Task: estimate the ωB97X-D3(BJ) result for gaseous H2S (name: hydrogen sulfide).
Answer: Hirshfeld charge on S -0.13 e and Hirshfeld charge per H atom 0.07 e

Q: What does ωB97X-D3(BJ) give for gaseous SH(NEtMe)⁺ (doublet, cation of: (ethylmethylamido)hydridosulfur)?
A: The Hirshfeld charge on S is 0.32 e, the Hirshfeld charge of the monatomic H ligand on the S center is 0.12 e, the sum of Hirshfeld atomic charges over the ethylmethylamido ligand is 0.56 e, the Hirshfeld spin on S is 0.40, the spin population (Hirshfeld) of the terminal hydrogen attached to the central sulfur is 0.01 and the sum of Hirshfeld atomic spin populations over the ethylmethylamido ligand is 0.59.

Q: What does ωB97X-D3(BJ) give for gaseous S(O)H (name: hydridooxosulfur)?
A: The Hirshfeld charge on S is 0.20 e, the Hirshfeld charge on O is -0.26 e, the Hirshfeld charge on H is 0.06 e, the Hirshfeld spin on S is 0.52, the Hirshfeld spin on O is 0.46 and the Hirshfeld spin on H is 0.02.

Q: What does ωB97X-D3(BJ) give for gaseous S(OH)2⁻ (doublet, anion of: dihydroxosulfur) (remark: the ion is at best metastable)?
A: The Hirshfeld charge on S is -0.29 e, the Hirshfeld charge on each OH ligand is -0.36 e, the Hirshfeld spin on S is 0.65 and the spin population of each hydroxido ligand (Hirshfeld) is 0.17.

Task: estimate the ωB97X-D3(BJ) result for gaseous H2S⁺ (doublet, cation of: hydrogen sulfide).
Answer: Hirshfeld charge on S 0.64 e, Hirshfeld charge per H atom 0.18 e, Hirshfeld spin on S 0.95 and Hirshfeld spin population ρ<sub>spin</sub> of each H 0.02

Task: estimate the ωB97X-D3(BJ) result for gaseous SO2F2 (name: sulfuryl fluoride).
Answer: Hirshfeld charge on S 0.61 e, Hirshfeld charge per O atom -0.26 e and Hirshfeld charge per F atom -0.05 e

Task: estimate the ωB97X-D3(BJ) result for gaseous SO2I2 (name: diiododioxosulfur).
Answer: Hirshfeld charge on S 0.42 e, Hirshfeld charge per O atom -0.27 e and Hirshfeld charge per I atom 0.06 e

Q: What does ωB97X-D3(BJ) give for gaseous SH(NMe2)⁺ (doublet, cation of: (dimethylamido)hydridosulfur)?
A: The Hirshfeld charge on S is 0.34 e, the Hirshfeld charge of the monatomic H ligand on the S center is 0.13 e, the net Hirshfeld charge on the dimethylamide ligand is 0.53 e, the Hirshfeld spin on S is 0.40, the spin population (Hirshfeld) of the terminal hydrogen attached to the central sulfur is 0.01 and the Hirshfeld spin population on the dimethylamido ligand is 0.58.

Task: estimate the ωB97X-D3(BJ) result for gaseous SO2F2⁺ (doublet, cation of: sulfuryl fluoride).
Answer: Hirshfeld charge on S 0.77 e, minimum Hirshfeld atomic charge q(O) -0.01 e, most positive O net atomic charge by Hirshfeld partitioning 0.06 e, Hirshfeld charge per F atom 0.09 e, Hirshfeld spin on S 0.02 and lowest Hirshfeld spin population on a single O atom 0.36